DFT results

| crystal | system | theory | remark | result |
|---|---|---|---|---|
| N on Si's site with added H near the interface of SiO2 on Si(001) (model 3) | 0.8 Å into the amorphous SiO2 from interface 1 | r²SCAN | one site in one model; one charge is only metastable; the same calculation in HSE06 missed its lab check | (0/-1) charge transition level above the Si VBM 0.99 eV |
| a Si vacancy near the interface of Si2N2O on Si(001) | 3.5 Å into the Si from interface 1, at a site bonded to 4 Si | HSE06 | one site in one model; a broken-symmetry spin state; this method missed its lab check | (+1/0) charge transition level above the Si VBM 0.07 eV; (+1/0) charge transition level below the CBM of Si 1.06 eV; defect level (+1/0) above E_V of a-Si2N2O 1.56 eV; (+1/0) charge transition level below the CBM of amorphous Si2N2O 3.45 eV |
| single Si vacancy in the near-interface region of HfSiO4 on (001)-oriented Si | 1.8 Å inside the Si from Si/HfSiO4 interface 1 (top (001) face of Si), site with 4 bonds to Si | TASK | one site in one model; the defect moves or rebonds away from this site; includes a wider rearrangement of the stack; not converged with the cell's size; the same calculation in HSE06 missed its lab check | (0/-2) charge transition level above the Si VBM 0.39 eV |
| single Si vacancy in the near-interface region of HfO2 on (001)-oriented Si | in the silicon, 3.1 Å away from interface 1 with HfO2, top (001) face | TASK | one site in one model; includes a wider rearrangement of the stack; the carrier is trapped on other atoms nearby; its rebonding leaves an atom further out short of a bond; the same calculation in HSE06 missed its lab check | (+2/+1) charge transition level above the Si VBM 0.49 eV |
| V_O + F near the Si4O5N2/Si(001) interface | 1.5 angstroms inside the Si4O5N2 (amorphous) from interface 1 | TASK | one site in one model; a metastable level in HSE06; the passivant doesn't stay bonded at the defect; its rebonding leaves an atom further out short of a bond; the same calculation in HSE06 missed its lab check | (0/-1) charge transition level above the Si VBM 0.17 eV |
| N-vacancy defect near the interface between Si3N4 and Si(111) | a-Si3N4 side, 1.2 Å from interface 1, site with 3 Si nearest neighbors | r²SCAN | one site in one model; the defect moves or rebonds away from this site; the same calculation in HSE06 missed its lab check | (+1/-1) charge transition level above the Si VBM 0.61 eV |